1. Bi2Th (P4/nmm): DFT-r2SCAN formation energy from the elements -0.67 eV/atom
2. AgSiAsTe (Pca21): DFT-r2SCAN formation energy from the elements -0.07 eV/atom
3. In2Mg4Cs2P3 (I4/mmm): DFT (LDA) formation energy from the elements -0.51 eV/atom
4. LiCu2P (P-3m1): DFT-r2SCAN formation energy from the elements -0.33 eV/atom
5. Sr2SnSe4 (Ama2): r2SCAN+rVV10 formation energy from the elements -1.54 eV/atom
6. Nd2Ti2O7 (P21): DFT-PBEsol formation energy from the elements -3.37 eV/atom
7. Tl3Se4 (Fd-3m): DFT-r2SCAN formation energy from the elements -0.19 eV/atom
8. CuCo (P4/mmm): DFT-r2SCAN formation energy from the elements 0.15 eV/atom